Simulation summary

| crystal | symmetry | case | functional | result |
|---|---|---|---|---|
| Hf3CuSi3As3 | P4/nmm | - | DFT (r2SCAN) | net magnetization 0.00 Bohr magnetons per atom |
| Mn2HF3 | P4/nmm | - | r2SCAN+U | net magnetization 0.00 Bohr magnetons per atom |
| Ca6CBi2 | Fm-3m | temperature: 900, bands: hse06, carriers: holes, doping: 19 | AMSET without the carriers' screening of phonons (r2SCAN's bands fitted to HSE06's, with spin-orbit coupling) | hole mobility at 900 K (AMSET) 2 cm2/V·s; μ_h (AMSET, 900 K, second-best axis) 2 cm2/V·s; fraction of hole scattering due to polar phonons in the pure crystal at 900 K 90 %; hole POP scattering rate at 900 K (undoped crystal) 396.4 per ps; AMSET-calculated mobility at 900 K for a hole concentration of 10¹⁹ cm⁻³ 2 cm2/V·s; hole conductivity σ_p from AMSET (10¹⁹ holes/cm³, 900 K) 6 S/cm |
| intermetallic Ti2Pt15Sn3 | R-3m | - | r2SCAN, harmonic | lowest zone-centre optical mode frequency calculated with r2SCAN (negative if imaginary) 30 cm^-1; largest vibrational wavenumber at the Brillouin-zone centre (r2SCAN, LO shift omitted) 226 cm^-1; lowest wavenumber of the cell-doubling phonons calculated with r2SCAN (negative if imaginary) 25 cm^-1; wavenumber of the largest imaginary mode at the r²SCAN level (written as negative, 0 if absent) 0 cm^-1; highest frequency in the r²SCAN phonon dispersion 226 cm^-1; average phonon frequency ⟨ω⟩ calculated with r2SCAN 119 cm^-1 |